[r²SCAN] LaSi2Zn2 (P4/mmm, #123): N(E) within ~0.2 eV of EF = 0.289 states/eV per atom, direction-averaged ωp = 5.138 eV, ωp (basal plane) = 5.180 eV, Drude ħω_p (c-axis component) = 5.054 eV, direction-averaged ρλ = 15.93 10⁻¹⁶ Ω m², ρ0λ within the basal plane = 15.62 10⁻¹⁶ Ω m²
[GGA-PBEsol] NbNi5 (F-43m, #216): N(E) within ~0.2 eV of EF = 0.773 states/eV per atom, arithmetic mean of the Voigt and Reuss shear moduli = 116.0 GPa, modulus of elasticity (Hill average) = 299.4 GPa, elastic stiffness constant C11 = 376.3 GPa, elastic stiffness constant C12 = 169.4 GPa, elastic stiffness constant C44 = 125.2 GPa
[GGA-PBEsol] Rh2Sc3Ti (P4mm, #99): N(E) within ~0.2 eV of EF = 1.467 states/eV per atom, arithmetic mean of the Voigt and Reuss shear moduli = 30.12 GPa, modulus of elasticity (Hill average) = 81.94 GPa, elastic stiffness constant C11 = 142.1 GPa, elastic stiffness constant C12 = 92.49 GPa, elastic stiffness constant C13 = 81.52 GPa
[WC] AgLaMgNa (F-43m, #216): N(E) within ~0.2 eV of EF = 0.958 states/eV per atom, ⟨vF⟩ = 3.171 10⁵ m/s
[r2SCAN-L] F2FeO2Sr2 (I4/mmm, #139): N(E) within ~0.2 eV of EF = 0.295 states/eV per atom, spin polarisation in the vicinity of the Fermi level = -77.97 %, highest spin magnetic moment among all atomic sites = 3.249 Bohr magnetons
[AM05] BiSbTl2 (I-42d, #122): N(E) within ~0.2 eV of EF = 0.192 states/eV per atom
[SCAN] CuHfRuSi2 (I-4m2, #119), under biaxial strain of +1.5% in the (001) plane: N(E) within ~0.2 eV of EF = 0.610 states/eV per atom
[DFT-LDA] HgSe5Sn4 (I4/m, #87): N(E) within ~0.2 eV of EF = 0.291 states/eV per atom